DFT results

[r²SCAN] Sr2GaNbO6 (space group I4/m), (100) surface plane, d_slab = 5.5 Å: electron affinity = 1.17 eV
[HISS] ordered Ga0.4Al0.6As0.8Sb0.2 (space group Imm2), (010) surface plane, d_slab = 6.1 Å: electron affinity = 4.78 eV
[HSEsol] InSbSeTe2, neutral tellurium vacancy (V_Te) (next to 3 In) in a sheet, calculated in a cell of 35 atoms (remark: doubtful): electron affinity = 4.42 eV
[vdW-DF-C09] PbZrF6 (lead hexafluorozirconate) (space group Cmme), (110) surface plane, d_slab = 12.5 Å: electron affinity = 3.28 eV
[r2SCAN+rVV10] RhTeBr (space group P2_1/m), 2D slab, layer count 2: electron affinity = 5.44 eV
[LAK] Mo2RuTe4 (space group P-1), (100) surface plane, d_slab = 13.8 Å: electron affinity = 4.28 eV
[HSE06] Ge2Si3 (space group C2/c), (100) surface, 8.7 Å film, hydrogen-capped: electron affinity = 3.16 eV
[r²SCAN] BaMnAs2O8 (space group C2/m), (100) surface plane, d_slab = 12.1 Å (remark: not the ground state): electron affinity = 6.06 eV